Calculations on Ca8Mg2NiPt (P-4m2, tetragonal) with r²SCAN yield a magnetization M of 0.0 μ_B/atom.